Computed values

We ran HSE on copper-site magnesium in orthorhombic La2CuGaSe5 [Cmc21, no. 36] (remark: further charges may be stable) and found that its (+/0) donor level above the valence band is 1.39 eV and its (+/0) donor level below the conduction band is 0.01 eV.
We ran r²SCAN on a randomly substituted solid solution of Gd0.875Y0.125VO4 [I41/amd, no. 141] and found that its energy of mixing is 0.3 meV per atom, its alloy interaction parameter is 0.016 eV per shared site, its ρ is 5.33 g/cm3 and its relative excess volume V^E/V_Vegard is 0.0 %.
We ran r²SCAN with HSE06 band edges on a boron self-interstitial in cristobalite-type boron arsenate and found that its number of singly occupied orbitals in the +3 charge state is 0.00 and its number of singly occupied orbitals in the +2 charge state is 1.
When In on Al's site in InAlSb2 [I-42d] (in the growth that favours it most) is calculated with r²SCAN+rVV10 with HSE06 band edges, the formation energy with the Fermi level at midgap is 0.04 eV.
When the (001) surface of Sr2CoN2 [I4/mmm] (ending in Sr over N) is calculated with r²SCAN, the mean of the two principal surface stresses (tension positive) is 2.3 N/m.
We ran r²SCAN on the (010) surface of marcasite-type NiSe2 [Pnnm] (ending in Se over Ni, from the bulk band edges) and found that its VBM depth below vacuum is 5.06 eV.
We ran r²SCAN on an isolated Ga solute atom in monoclinic Ti4Ge3Si [P21/m, no. 11] (remark: it replaces Ge; with a chemical potential of 0.0 eV for the replaced atom) and found that its impurity solution energy relative to its pure element is 0.03 eV.
When a nitrogen-on-zinc antisite defect in β-NaFeO2-type zinc germanium nitride (chemical potentials set by the host's decomposition products) is calculated with r²SCAN with HSE06 band edges, the defect formation energy ΔHD,q (q = +3, EF = EV) is 5.04 eV, the defect formation energy ΔHD,q (q = +2, EF = EV) is 5.32 eV, the defect formation energy ΔHD,q (q = +1, EF = EV) is 6.12 eV, the defect formation energy ΔHD,q (q = 0, EF = EV) is 7.79 eV, the defect formation energy ΔHD,q (q = -2, EF = EV) is 12.57 eV and the defect formation energy ΔHD,q (q = -3, EF = EV) is 16.63 eV.
We ran HSE on a vacancy of Te next to a vacancy of Te in zinc-blende CdTe [F-43m] (remark: shallow levels aren't counted) and found that its highest charge state in which the defect is stable is 4 e and its most negative thermodynamically stable charge state is 0 e.
When a tetragonal SrNiGe3(0 0 1) slab [I4mm, no. 107] (top layer half a layer of Sr, then Ge and, on the other side, top layer half a layer of Sr, then Ni) is calculated with r²SCAN, the mean surface energy γ is 1.11 J/m^2 and the tensile surface stress averaged over both faces and all in-plane directions is 0.1 N/m.
When a randomly substituted solid solution of ZnGe0.125Si0.875P2 [I-42d, no. 122] is calculated with HSE, the band gap from the valence band maximum to the conduction band edge near k = (0.14, 0, 1) is 2.04 eV.
We ran PBE0 on a vacancy on the oxygen sublattice in rutile tin dioxide and found that its (2+/+) double donor level above the valence band is 2.81 eV and its (+/0) donor level above the valence band is 2.86 eV.
When a trigonal Zn5Te4Se(10-10) slab [P3m1, no. 156] (top layer Zn5Te3Se2, then Zn5Te5, from the bulk band edges) is calculated with HSE, the electron affinity χ is 4.01 eV.
When oxygen-site nitrogen in tetragonal Sr2MgGe2O7 [P-421m, no. 113] (Wyckoff position 2c at (0, 0.5, 0.82)) is calculated with HSE, the (0/-) acceptor level above the valence band is 2.33 eV and the (0/-) acceptor level below the conduction band is 3.16 eV.
We ran r²SCAN+U on a monoclinic Y2MgMnO6(1 1 0) slab [C2/m, no. 12] (top layer half a layer of Mg, then O) and found that its onset of empty surface states below the bulk CB edge is 0.59 eV and its mean of the two principal surface stresses (tension positive) is -1.3 N/m.
When a neutral vacancy on the tellurium sublattice in h-gallium telluride (Te-rich) is calculated with r²SCAN+rVV10, the formation enthalpy is 2.95 eV.
When Si on Al's site in AgCd2AlS4 [I-42m] is calculated with HSE, the (+/0) donor level above the valence band is 2.43 eV and the (+/0) donor level below the conduction band is 0.04 eV.
We ran r²SCAN on hexagonal GeNb3O6 [P63/mcm, no. 193] and found that its cell volume per atom is 13.3 Å³ per atom.
When a vacancy on the germanium sublattice in alpha-quartz germanium dioxide [P3121, no. 152] is calculated with HSE (remark: v_Ge can rearrange into a lower defect), the (0/2-) transition level above the valence band is 3.53 eV and the (0/2-) transition level below the conduction band is 1.94 eV.
We ran r²SCAN+rVV10 with HSE06 band edges on interstitial hydrogen in rhombohedral Zn4TeSe3 [R3m, no. 160] and found that its (+/-) transition level above the valence band is 0.75 eV and its (+/-) transition level below the conduction band is 0.77 eV.
When orthorhombic Ca4InN [Cmcm, no. 63] is calculated with r²SCAN+rVV10, the layer exfoliation energy is 62.4 meV/Å², the E_exfol/atom is 184 meV per atom, the exfoliation energy from a more stable stacking is 62.8 meV/Å², the Fermi-level DOS of the isolated layer is 0.53 per eV per atom and the work function of the layer is 2.82 eV.
We ran r²SCAN with HSE06 band edges on Pd on Sb's site in CuPdSbS3 [P212121] (in the growth that favours it most) (remark: further charges may be stable) and found that its formation energy with the Fermi level at midgap is 1.04 eV.
We ran r²SCAN with HSE06 band edges on interstitial H in PbTi2O6 [C2/m] (in equilibrium with the phases into which the crystal would decompose) and found that its formation energy with the Fermi level at midgap is -0.62 eV.
When a self-trapped hole polaron in rhombohedral SrZr4(AsO4)6 [R-3, no. 148] is calculated with r²SCAN, the E_trap is 1.08 eV, the energy level above the valence band maximum is 2.67 eV, the strain energy of the distorted lattice is 1.59 eV and the migration barrier is 0.34 eV.
When a tetragonal Ti6CN2(1 1 0) slab [P42/mnm, no. 136] (top layer 3 Ti, then Ti6C2N4) is calculated with r²SCAN, the displacement of surface titanium atoms away from the middle of the slab is -0.13 Å.
When a hexagonal TiPdGe(0001) slab [P-62m, no. 189] (top layer Pd3Ge2, then Ti3Ge and, on the other side, top layer Ti3Ge, then Pd3Ge2) is calculated with r²SCAN, the mean surface energy γ is 2.04 J/m^2 and the tensile surface stress averaged over both faces and all in-plane directions is 1.8 N/m.
We ran r²SCAN with HSE06 band edges on copper-site magnesium in tetragonal Cu2BeSnSe4 [I-4, no. 82] (2a site, fractional coordinates 0, 0, 0, growth limit where the defect forms most readily) and found that its formation energy with the Fermi level at midgap is 0.52 eV.
When a neutral vacancy on the silicon sublattice in trigonal Sr3Ga3SbSi2O14 [P321, no. 150] (Si-rich) is calculated with r²SCAN, the change in net magnetisation is 0.0 μ_B.
We ran r²SCAN+rVV10 on Bi2ScS4Br [C2/m] and found that its hull distance is 1 meV per atom, its cohesive energy is 3.97 eV/atom, its ρ is 5.82 g/cm3 and its formation energy E_f calculated with spin–orbit coupling (SOC) is -0.999 eV/atom.
We ran r²SCAN with HSE06 band edges on oxygen-site nitrogen in tetragonal strontium titanate [P4mm, no. 99] (1b lattice site, (x, y, z) = (0.5, 0.5, 0.02), growth limit where this defect forms most easily) (remark: further charges may be stable; By its imaginary polar vibration the perfect crystal would distort at 0 K, and these numbers are for the undistorted form) and found that its defect formation energy ΔHD,q (q = +3, EF = EV) is -1.75 eV, its defect formation energy ΔHD,q (q = +2, EF = EV) is -0.75 eV, its defect formation energy ΔHD,q (q = +1, EF = EV) is 0.88 eV, its defect formation energy ΔHD,q (q = 0, EF = EV) is 2.11 eV and its defect formation energy ΔHD,q (q = -1, EF = EV) is 3.43 eV.
We ran r²SCAN+rVV10 with HSE06 band edges on gallium-site zinc in tetragonal AgMg2GaTe4 [I-42m, no. 121] and found that its (0/-) acceptor level above the valence band is 0.14 eV and its (0/-) acceptor level below the conduction band is 2.03 eV.
We ran r²SCAN with HSE06 band edges on interstitial H in Ca2Mg2GeSi [P4mm] (in the growth that favours it most) and found that its formation energy with the Fermi level at midgap is 0.54 eV.